Calculated properties

Sr2ZrSnO6 [P21/c]
functional: r²SCAN
dE_g/dP: 52.0 meV/GPa
theoretical ∂E$_g$/∂(ln V): -8.45 eV
theoretical dE_g^dir/d ln V: -8.74 eV
bulk modulus (K): 163 GPa

La$_4$Ga$_2$O$_9$ [No. 14]
functional: r²SCAN
dE_g/dP: 25.5 meV/GPa
theoretical ∂E$_g$/∂(ln V): -2.93 eV
theoretical dE_g^dir/d ln V: -3.14 eV
bulk modulus (K): 115 GPa

Sm(NO$_3$)$_3$·6H$_2$O [No. 2]
functional: r2SCAN+rVV10
remark: 4f levels left out
dE_g/dP: 4.2 meV/GPa
theoretical ∂E$_g$/∂(ln V): -0.08 eV
theoretical dE_g^dir/d ln V: -0.08 eV
bulk modulus (K): 19.9 GPa

MgCl2·H2O [Pnma]
functional: r2SCAN+rVV10
dE_g/dP: 130 meV/GPa
theoretical ∂E$_g$/∂(ln V): -3.57 eV
theoretical dE_g^dir/d ln V: -3.57 eV
bulk modulus (K): 27.4 GPa

C8H12FeK2N12 [R-3]
functional: r2SCAN+rVV10
dE_g/dP: 50.0 meV/GPa
theoretical ∂E$_g$/∂(ln V): -1.01 eV
theoretical dE_g^dir/d ln V: -1.07 eV
bulk modulus (K): 20.2 GPa

Ag$_2$TeO$_5$ [No. 9]
functional: r²SCAN
dE_g/dP: -14.1 meV/GPa
theoretical ∂E$_g$/∂(ln V): 1.25 eV
theoretical dE_g^dir/d ln V: 1.24 eV
bulk modulus (K): 88.6 GPa

C$_{12}$H$_{10}$BrNO [No. 2]
functional: r2SCAN+rVV10
dE_g/dP: -103 meV/GPa
theoretical ∂E$_g$/∂(ln V): 1.13 eV
theoretical dE_g^dir/d ln V: 1.13 eV
bulk modulus (K): 10.9 GPa

trivanadium heptaoxide (V$_3$O$_7$) [No. 15]
functional: r2SCAN+U
dE_g/dP: -15.9 meV/GPa
theoretical ∂E$_g$/∂(ln V): 1.17 eV
theoretical dE_g^dir/d ln V: 1.01 eV
volume dependence of the magnetic moment, ∂ln m/∂ln V: 0.16
bulk modulus (K): 73.5 GPa

monoclinic C₃H₉AlCl₂OSi [No. 14]
functional: r2SCAN+rVV10
dE_g/dP: 68.2 meV/GPa
theoretical ∂E$_g$/∂(ln V): -0.50 eV
theoretical dE_g^dir/d ln V: -0.50 eV
bulk modulus (K): 7.3 GPa

C32H20Co2N2O8 [C2/m]
functional: r2SCAN+rVV10
dE_g/dP: -26.1 meV/GPa
theoretical ∂E$_g$/∂(ln V): 0.45 eV
theoretical dE_g^dir/d ln V: 0.41 eV
bulk modulus (K): 17.1 GPa

C$_{10}$H$_8$CdCl$_2$I$_2$N$_2$ [No. 14]
functional: r2SCAN+rVV10
dE_g/dP: 15.8 meV/GPa
theoretical ∂E$_g$/∂(ln V): -0.14 eV
theoretical dE_g^dir/d ln V: 0.79 eV
bulk modulus (K): 8.9 GPa

Ag2HgSiS4 [I-42m]
functional: r²SCAN
dE_g/dP: 43.9 meV/GPa
theoretical ∂E$_g$/∂(ln V): -2.77 eV
theoretical dE_g^dir/d ln V: -2.40 eV
bulk modulus (K): 63.0 GPa

SrSnIrO$_6$ [No. 163]
functional: r²SCAN
dE_g/dP: -7.3 meV/GPa
theoretical ∂E$_g$/∂(ln V): 0.64 eV
theoretical dE_g^dir/d ln V: 0.10 eV
volume dependence of the magnetic moment, ∂ln m/∂ln V: 0.06
bulk modulus (K): 86.7 GPa

Ca$_2$MnO$_3$ [No. 139]
functional: r2SCAN+U
dE_g/dP: 29.9 meV/GPa
theoretical ∂E$_g$/∂(ln V): -3.75 eV
volume dependence of the magnetic moment, ∂ln m/∂ln V: 0.07
bulk modulus (K): 125 GPa

double perovskite Sr$_2$CaTeO$_6$
functional: r²SCAN
dE_g/dP: 71.2 meV/GPa
theoretical ∂E$_g$/∂(ln V): -8.61 eV
theoretical dE_g^dir/d ln V: -8.54 eV
bulk modulus (K): 121 GPa

Nd$_4$Al$_2$O$_9$ [No. 14]
functional: r²SCAN
remark: 4f levels left out
dE_g/dP: 30.6 meV/GPa
theoretical ∂E$_g$/∂(ln V): -3.90 eV
theoretical dE_g^dir/d ln V: -3.90 eV
bulk modulus (K): 128 GPa

NiPdV$_2$O$_8$ [No. 164]
functional: r2SCAN+U
dE_g/dP: 5.9 meV/GPa
theoretical ∂E$_g$/∂(ln V): -0.69 eV
theoretical dE_g^dir/d ln V: -0.89 eV
volume dependence of the magnetic moment, ∂ln m/∂ln V: -0.10
bulk modulus (K): 116 GPa

C$_{17}$H$_{20}$O [No. 9]
functional: r2SCAN+rVV10
dE_g/dP: -65.3 meV/GPa
theoretical ∂E$_g$/∂(ln V): 0.70 eV
theoretical dE_g^dir/d ln V: 0.58 eV
bulk modulus (K): 10.7 GPa

BiCu$_2$AlS$_4$ [No. 121]
functional: r²SCAN
dE_g/dP: -7.1 meV/GPa
theoretical ∂E$_g$/∂(ln V): 0.52 eV
theoretical dE_g^dir/d ln V: 0.94 eV
bulk modulus (K): 72.7 GPa

ordered HfFeIrGa$_{0.5}$Al$_{0.5}$ [No. 115]
functional: r²SCAN
dE_g/dP: 3.6 meV/GPa
theoretical ∂E$_g$/∂(ln V): -0.78 eV
theoretical dE_g^dir/d ln V: -0.76 eV
bulk modulus (K): 216 GPa

C$_{15}$H$_{14}$BrNO$_4$ [No. 1]
functional: r2SCAN+rVV10
dE_g/dP: -97.5 meV/GPa
theoretical ∂E$_g$/∂(ln V): 1.22 eV
bulk modulus (K): 12.6 GPa

BaLaAgTe$_3$ [No. 63]
functional: r2SCAN+rVV10
dE_g/dP: -52.4 meV/GPa
theoretical ∂E$_g$/∂(ln V): 1.92 eV
theoretical dE_g^dir/d ln V: 0.79 eV
bulk modulus (K): 36.6 GPa

GdY3O6 [C2]
functional: r²SCAN
dE_g/dP: 17.6 meV/GPa
theoretical ∂E$_g$/∂(ln V): -2.58 eV
theoretical dE_g^dir/d ln V: -2.77 eV
volume dependence of the magnetic moment, ∂ln m/∂ln V: 0.02
bulk modulus (K): 147 GPa

Sr$_3$As$_4$ [No. 43]
functional: r2SCAN+rVV10
dE_g/dP: -26.1 meV/GPa
theoretical ∂E$_g$/∂(ln V): 1.13 eV
theoretical dE_g^dir/d ln V: 0.77 eV
bulk modulus (K): 43.2 GPa

C$_{18}$H$_{46}$Cl$_2$N$_2$O$_2$Si$_2$ [No. 2]
functional: r2SCAN+rVV10
dE_g/dP: 336 meV/GPa
theoretical ∂E$_g$/∂(ln V): -3.85 eV
theoretical dE_g^dir/d ln V: -2.16 eV
bulk modulus (K): 11.5 GPa

yttrium(III) nitrate (Y(NO$_3$)$_3$) [No. 14]
functional: r2SCAN+rVV10
dE_g/dP: 1.0 meV/GPa
theoretical ∂E$_g$/∂(ln V): -0.03 eV
theoretical dE_g^dir/d ln V: -0.03 eV
bulk modulus (K): 25.3 GPa

MgSe2O6F2 [P-3]
functional: r2SCAN+rVV10
dE_g/dP: 15.2 meV/GPa
theoretical ∂E$_g$/∂(ln V): -0.34 eV
theoretical dE_g^dir/d ln V: -0.08 eV
bulk modulus (K): 22.4 GPa

CdSbAt [No. 11]
functional: r2SCAN+rVV10
dE_g/dP: 413 meV/GPa
theoretical ∂E$_g$/∂(ln V): -5.33 eV
theoretical dE_g^dir/d ln V: -5.33 eV
bulk modulus (K): 12.9 GPa

ScInMo$_2$O$_8$ [No. 164]
functional: r2SCAN+U
dE_g/dP: -278 meV/GPa
theoretical ∂E$_g$/∂(ln V): 9.30 eV
theoretical dE_g^dir/d ln V: 9.27 eV
bulk modulus (K): 33.4 GPa

RuIrF$_6$ [No. 148]
functional: r²SCAN
dE_g/dP: -3.7 meV/GPa
theoretical ∂E$_g$/∂(ln V): 0.22 eV
theoretical dE_g^dir/d ln V: 0.46 eV
volume dependence of the magnetic moment, ∂ln m/∂ln V: 0.18
bulk modulus (K): 59.3 GPa

tetragonal strontium titanium oxide [No. 140]
functional: r²SCAN
dE_g/dP: 17.7 meV/GPa
theoretical ∂E$_g$/∂(ln V): -3.29 eV
theoretical dE_g^dir/d ln V: -3.29 eV
bulk modulus (K): 186 GPa
measured: SrTiO3 (cubic perovskite, Pm-3m): bulk modulus 173.3 GPa

SrPS$_4$ [No. 2]
functional: r2SCAN+rVV10
dE_g/dP: -100 meV/GPa
theoretical ∂E$_g$/∂(ln V): 2.66 eV
theoretical dE_g^dir/d ln V: 1.60 eV
bulk modulus (K): 26.6 GPa